DFT results

Q: What does optB88-vdW give for Rb2CaMgSb2 (space group P-4m2, No. 115)?
A: The average volume per atom is 37.0 Å³ per atom.

Task: estimate the HSE06 result for Ru3Cu2 (space group R-3m, No. 166).
Answer: average volume per atom 13.0 Å³ per atom

Task: estimate the PET-OMAD-S (machine-learned potential) result for In6AlAs7 (space group R3m, No. 160).
Answer: formation energy from the elements -0.22 eV atom⁻¹

Q: What does LDA give for Ti6CoAg (space group I4/mmm, No. 139)?
A: The density of electronic states g(E) within roughly 0.2 eV on either side of the Fermi level is 1.138 states/eV per atom.

Q: What does HSE06+D3(BJ) give for TaWSSe3 (space group P-3m1, No. 164)?
A: The formation energy from the elements is -0.84 eV atom⁻¹.

Q: What does MACE-MPA-0 (machine-learned potential) give for TiAg2Al5 (space group I4/mmm, No. 139)?
A: The bulk modulus B is 91 GPa.

Q: What does PBEsol give for Rb3AlF6 (space group I4/m) (remark: without LO-TO splitting)?
A: The highest optical phonon frequency at Γ is 552 cm^-1.

Q: What does PBEsol give for K2TeBr4I2 (space group C2/m)?
A: The formation energy from the elements is -1.10 eV atom⁻¹.

Task: estimate the r2SCAN result for Pb2Sn2MgCdSe6 (space group C2, No. 5).
Answer: calculated E_g^dir 0.692 eV

Q: What does v2-sregTM give for WAlO4 (space group C2/m) (+2.4% biaxial strain in the (001) plane, other dimensions held) (remark: doubtful)?
A: The electron band mass is 2.20 m_0.

Q: What does WC give for In2Al4As5P (space group P3m1, No. 156)?
A: The m_h* (harmonic average over directions) is 0.199 m_0.

Task: estimate the PET-MAD-S 1.6 (machine-learned potential) result for Cu2CdSiTe4 (space group Aem2).
Answer: bulk modulus B 49 GPa

Q: What does WC give for CoPt5 (space group Cmmm, No. 65)?
A: The density of electronic states g(E) within roughly 0.2 eV on either side of the Fermi level is 1.293 states/eV per atom, the DOS spin polarization near E_F is -31.99 % and the maximum site-projected spin moment is 2.124 μ_B.

Q: What does rev-vdW-DF2 give for PAt3 (space group R-3, No. 148)?
A: The average volume per atom is 37.6 Å³ per atom.

Task: estimate the PET-OMat-S (machine-learned potential) result for Pt5FeZn4 (space group P4/mmm, No. 123) (remark: without LO-TO splitting).
Answer: highest optical phonon frequency at Γ 243 cm^-1

Task: estimate the r2SCAN+D3(BJ) result for xenon (space group P6_3/mmc, No. 194) (pressure: 1.5 GPa).
Answer: wavenumber of the lowest-lying optical phonon at the Brillouin zone centre (negative if imaginary) 32.39 cm^-1

Q: What does EAM (force field) give for CoCu2Ti4 (space group R-3m) (remark: doubtful: it relaxed to a cell whose proportions differ from the given one's by over 8%)?
A: The average volume per atom is 15.2 Å³ per atom.

Task: estimate the r2SCAN result for Sr2PtAuGa12 (space group I4/mmm) (+3% biaxial strain in the (100) plane, other dimensions held).
Answer: density of electronic states g(E) within roughly 0.4 eV on either side of the Fermi level 0.287 states/eV per atom, energy difference ΔE with respect to the unstrained lattice 17.20 meV/atom and mean in-plane stress (negative in compression) 4.283 GPa

Task: estimate the r2SCAN result for Pd5Ni (space group P-62m, No. 189).
Answer: total magnetic moment per atom 0.46 μB/atom

Q: What does PBEsol give for In3AsSb2 (space group Cm)?
A: The density of electronic states g(E) within roughly 0.2 eV on either side of the Fermi level is 0.405 states/eV per atom.

Q: What does r2SCAN give for monoclinic Cu2SiS3 (space group Cc, No. 9) (pressure: 10 GPa)?
A: The electron band mass is 0.48 m_0.

Task: estimate the PBEsol result for Sn3SiC (space group Ima2) (at 4 GPa) (remark: doubtful).
Answer: density of electronic states g(E) within roughly 0.2 eV on either side of the Fermi level 0.292 states/eV per atom

Q: What does TASK give for rock-salt strontium oxide (+3% equibiaxial strain in (110), other strain components zero)?
A: The m_h* (harmonic average over directions) is 1.018 m_0.

Task: estimate the r2SCAN result for Pt4Cu3 (space group I4/mmm, No. 139).
Answer: bulk modulus B 221 GPa